Calculated properties

According to PBEsol, the Na$_{2}$NiO$_{2}$Rb(100) surface (I4/mmm, no. 139) (9.3 Å film) has a surface energy of 0.41 J/m2.
At the PBEsol level, the RuSn$_{2}$(100) surface (I4/mcm, no. 140) (15.9 Å film) shows a surface energy of 1.31 J/m2.
According to r2SCAN, the MoV(010) surface (Pmmn, no. 59) (13.0 Å film) has a surface energy of 2.91 J/m2.
At the r2SCAN level, the Al$_{3}$Pt$_{4}$Zn(100) surface (I4/mmm, no. 139) (6.0 Å film) shows a surface energy of 1.64 J/m2.
At the optB88-vdW level, the (110) surface of TaNbSi (Fmmm) (8.8 Å film) (remark: doubtful: it includes the strain energy of another functional's geometry) shows a surface energy of 2.44 J/m2.
According to SevenNet-l3i5 (machine-learned potential), the (010) facet of yttrium monocarbide (YC) (C2/m, no. 12) (5.2 Å film) has a surface energy of 0.92 J/m2.
According to SevenNet-l3i5 (machine-learned potential), the Al$_{5}$Ni$_{4}$Ta(101) surface (P4/mmm, no. 123) (11.2 Å film) has a surface energy of 2.04 J/m2.
At the TM level, the BiMg$_{4}$Pd(001) surface (C2/c, no. 15) (10.5 Å film) (remark: doubtful: it includes the strain energy of another functional's geometry) shows a surface energy of 0.96 J/m2.
According to r2SCAN, the CaGe$_{2}$NiRu(100) surface (I$\bar{4}$m2, no. 119) (8.0 Å film) has a surface energy of 1.55 J/m2.
At the r2SCAN+rVV10 level, the (010) face of monoclinic Pb3 S1 Se1 Te1 (P2<sub>1</sub>/m, monoclinic) (8.7 Å slab) (remark: doubtful: it includes the strain energy of another functional's geometry) shows a surface energy of 0.36 J/m2.
At the rev-vdW-DF2 level, the Cu$_{2}$Se$_{2}$Sr(11$\bar{2}$0) surface (P$\bar{3}$m1, no. 164) (8.2 Å film) (remark: doubtful: it includes the strain energy of another functional's geometry) shows a surface energy of 0.53 J/m2.
According to r2SCAN+D3(BJ)-ATM+SOC, the HfN$_{2}$Ti$_{2}$(100) surface (Immm, no. 71) (6.2 Å film) (remark: doubtful: it includes the strain energy of another functional's geometry) has a surface energy of 3.23 J/m2.